* 2H-aluminium nitride, Ca_Al–Li_Al complex, charge 0, spin 1/2, about C1 symmetry, nucleus: Al with 4 N at 1.84 to 1.99 Å, 1.99 Å from the atom with the most spin: DD-PBE0 on HSE06 geometries quadrupole coupling eQVzz/h of ²⁷Al 9.83 MHz, net spin on the atom (in its Voronoi cell) 0.006 electrons
* α-aluminium oxide, Hf_Al–Zr_Al complex, charge +1, spin 1/2, about C3 symmetry, nucleus: Al with 6 O at 1.81 to 2.01 Å, 3.65 Å from the atom with the most spin, mean of 3 alike: DD-PBE0 on HSE06 geometries quadrupole coupling eQVzz/h of ²⁷Al 2.65 MHz, net spin on the atom (in its Voronoi cell) 0.001 electrons